Li₂BaMg₂Si₂ (space group R3̄m, #166); r²SCAN; Ba quadrupolar coupling magnitude: 36.7 MHz; highest-frequency Ba NQR line: 18.4 MHz; main component V_zz of the EFG tensor at Mg: -0.41 ×10²¹ V/m²; EFG asymmetry parameter η at the Mg site: 0.00; Mg quadrupolar coupling magnitude: 1.96 MHz; highest-frequency Mg NQR line: 0.589 MHz
HfTa(AsO₄)₃ (space group R3c, #161); r²SCAN; hafnium 5d occupation number per atom: 1.7; normalized first moment of the occupied Hf 5d projected density of states about the VBM: -3.21 eV; tantalum 5d occupation number per atom: 2.3; normalized first moment of the occupied Ta 5d projected density of states about the VBM: -3.99 eV; arsenic 4s occupation number per atom: 0.5; normalized first moment of the occupied As 4s projected density of states about the VBM: -8.60 eV
Ba₁₄SrMg (space group Amm2, #38); r²SCAN; formation energy: -0.01 eV/atom
Ba₂Pd₅Ga₃ (space group Ibam, #72); r²SCAN; barium 5p occupation number per atom: 5.9; barycentre of the filled part of the Ba 5p band referenced to the Fermi energy: -13.43 eV; palladium 4d occupation number per atom: 9.4; barycentre of the filled part of the Pd 4d band referenced to the Fermi energy: -3.01 eV; gallium 4s occupation number per atom: 1.4; barycentre of the filled part of the Ga 4s band referenced to the Fermi energy: -6.37 eV
PtHI (space group Ama2, #40); r2SCAN+rVV10; calculated min. direct gap: 1.66 eV; calculated E_g^SOC: 1.13 eV
SrGa (space group Pnma, #62); r²SCAN; resistivity–mean free path product along the worst axis: 38.0 ×10⁻¹⁶ Ω m²
Sr₂Ir₄GaSi₃ (space group P4̄m2, #115); r²SCAN; main component V_zz of the EFG tensor at Sr: 2.42 ×10²¹ V/m²; EFG asymmetry parameter η at the Sr site: 0.31; Sr quadrupolar coupling magnitude: 17.8 MHz; highest-frequency Sr NQR line: 2.95 MHz; main component V_zz of the EFG tensor at Ga: -1.73 ×10²¹ V/m²; EFG asymmetry parameter η at the Ga site: 0.00
Tl2HgNpCl6 (space group R3); r2SCAN+rVV10; J_s: 0.099 T